Task: estimate the hybrid DFT (HSE06) result for the Ba2InO3Cl(100) surface (space group P4/nmm) (8.4 Å slab).
Answer: calculated minimum direct band gap 3.196 eV

Q: What does WC give for manganese tungsten oxide (MnWO4) (space group Cmcm) (remark: not the ground state)?
A: The calculated widest band gap in the vicinity of the Fermi level is 1.301 eV and the calculated occupied-unoccupied gap is 1.301 eV.

Task: estimate the DFT (r2SCAN) result for calcium zirconium phosphide (CaZrP) (space group P4/nmm).
Answer: mean density of states in a window of roughly ±0.2 eV centred on E_F 0.258 states/eV per atom

Task: estimate the DFT-PBEsol result for a Bi_Cd center in silver cadmium aluminum oxide (AgCd2AlO4) (space group I-42m) (1 of 8 replaced).
Answer: mean density of states in a window of roughly ±0.4 eV centred on E_F 0.058 states/eV per atom